We ran PBEsol + Landauer transport on Ag substituting for Si at the (011) twin boundary in MnP-type NiSi (3.01 solute atoms per nm²) (remark: the same calculation in r2SCAN missed its lab check on pure metals' clean boundaries; the solute hardly binds there; the solute's site lies off the boundary plane; may not be converged) and found that its specific resistance added to the clean boundary's is 0.7 fΩ m², its specific resistance is 2.48 fΩ m², its mean electron reflection probability is 58.6 % and its Landauer conductance per area is 0.2363 ×10¹⁵ S/m².
When Si at the Σ3 (110) twist grain boundary in bcc W (substituting for W, 4.69 solute atoms per nm²) is calculated with PBEsol + Landauer transport (remark: the same calculation in r2SCAN missed its lab check on pure metals' clean boundaries; the functionals differ widely on the added resistance; may not be converged), the specific resistance added to the clean boundary's is 0.16 fΩ m², the specific resistance is 1.51 fΩ m², the mean electron reflection probability is 57.2 % and the Landauer conductance per area is 0.3795 ×10¹⁵ S/m².
When W substituting for Al at the Σ7 (321)[-111] symmetric tilt grain boundary in CsCl-type NiAl (3.26 solute atoms per nm²) is calculated with PBEsol + Landauer transport (remark: the same calculation in r2SCAN missed its lab check on pure metals' clean boundaries; may not be converged), the specific resistance added to the clean boundary's is 0.51 fΩ m², the specific resistance is 1.22 fΩ m², the mean electron reflection probability is 56.2 % and the Landauer conductance per area is 0.4604 ×10¹⁵ S/m².
We ran LAK + Landauer transport on Ag segregated at the fcc Ir Σ5 (310)[001] symmetric tilt GB (dopant on Ir site, 1.07 dopant atoms/nm²) (remark: the same calculation in r2SCAN missed its lab check on pure metals' clean boundaries; may not be converged) and found that its specific resistance added to the clean boundary's is 0 fΩ m², its specific resistance is 0.820 fΩ m², its mean electron reflection probability is 62.3 % and its Landauer conductance per area is 0.7596 ×10¹⁵ S/m².
When interstitial O at the Σ3 (112)[1-10] symmetric tilt grain boundary in L12 Al3Sc (1.22 solute atoms/nm²) is calculated with LAK + Landauer transport (remark: the same calculation in r2SCAN missed its lab check on pure metals' clean boundaries; may not be converged), the specific resistance added to the clean boundary's is -0.010 fΩ m², the specific resistance is 1.76 fΩ m², the mean electron reflection probability is 49.7 % and the Landauer conductance per area is 0.2822 ×10¹⁵ S/m².
We ran LAK + Landauer transport on Ru-for-Co substitution at the Σ9 (221)[1-10] STGB of fluorite-structured CoSi2 (2.36 solute atoms/nm²) (remark: the same calculation in r2SCAN missed its lab check on pure metals' clean boundaries; may not be converged) and found that its specific resistance added to the clean boundary's is -0.22 fΩ m², its specific resistance is 1.83 fΩ m², its mean electron reflection probability is 59.6 % and its Landauer conductance per area is 0.3258 ×10¹⁵ S/m².
When zinc at the Σ13 (510) symmetric tilt boundary about the [001] axis in fcc copper (dopant on Cu site, 1.02 dopant atoms/nm²) is calculated with r²SCAN + Landauer transport (remark: this method missed its lab check on pure metals' clean boundaries; may not be converged), the specific resistance added to the clean boundary's is -0.005 fΩ m², the specific resistance is 0.107 fΩ m², the mean electron reflection probability is 10.8 % and the Landauer conductance per area is 1.007 ×10¹⁵ S/m².
When Ni segregated at the fcc Al Σ5 (310)[001] symmetric tilt GB (solute in interstitial positions, 3.96 per nm² of boundary area) is calculated with r²SCAN + Landauer transport (remark: this method missed its lab check on pure metals' clean boundaries; may not be converged), the specific resistance added to the clean boundary's is 0.096 fΩ m², the specific resistance is 0.442 fΩ m², the mean electron reflection probability is 38.8 % and the Landauer conductance per area is 0.8789 ×10¹⁵ S/m².
When Ag at the (20-21)[1-210] symmetric tilt boundary in hexagonal close-packed Ru (dopant on Ru site, 4.18 dopant atoms/nm²) is calculated with PBEsol + Landauer transport (remark: the same calculation in r2SCAN missed its lab check on pure metals' clean boundaries; may not be converged), the specific resistance added to the clean boundary's is 0.236 fΩ m², the specific resistance is 0.708 fΩ m², the mean electron reflection probability is 51.4 % and the Landauer conductance per area is 0.7265 ×10¹⁵ S/m².
We ran PBEsol + Landauer transport on the H-doped Σ9 (114)[1-10] symmetric tilt grain boundary in fcc Rh (solute in interstitial positions, 3.26 per nm² of boundary area) (remark: the same calculation in r2SCAN missed its lab check on pure metals' clean boundaries; may not be converged; the boundary changed form in its last relaxation) and found that its specific resistance added to the clean boundary's is 0.032 fΩ m², its specific resistance is 0.450 fΩ m², its mean electron reflection probability is 51.5 % and its Landauer conductance per area is 1.143 ×10¹⁵ S/m².
When Al replacing Ti at the (131) twin boundary of C54-type TiSi2 (solute coverage 2.74 nm⁻², axes a < b < c) is calculated with LAK + Landauer transport (remark: the same calculation in r2SCAN missed its lab check on pure metals' clean boundaries; may not be converged), the specific resistance added to the clean boundary's is 0.080 fΩ m², the specific resistance is 1.99 fΩ m², the mean electron reflection probability is 55.5 % and the Landauer conductance per area is 0.2793 ×10¹⁵ S/m².